DFT results

Task: estimate the rev-vdW-DF2 result for the reaction CoH(PF3)4* → CoH(PF3)3* + PF3* on Si-terminated CoSi2(111) precovered with 16.1 Si per nm² (1.49 nm² cell) (remark: the barrier may be too high, as the path starts above the reactants' lowest state; the saddle is mainly another motion than the bond's breaking).
Answer: r(Co···P) of the scissile bond in the transition structure 2.31 Å, magnitude of the imaginary frequency at the transition state in the rigid-slab approximation 20 1/cm, net Bader charge of the adsorbate at the transition state -0.67 e and zero-point vibrational energy correction to the forward reaction barrier -0.05 eV